Task: estimate the r2SCAN result for Pt2ZnZr2 [P4/mbm, no. 127].
Answer: unscreened Drude plasma frequency ħω_p 4.28 eV, minimum Drude plasma frequency over polarization directions 3.55 eV, lowest-energy plasmon 13.60 eV, α_s (opaque sample) 41 %, visible light transmittance of a 10 nm film 26 % and hyperbolic spectral bandwidth Δ(ħω) 0.00 eV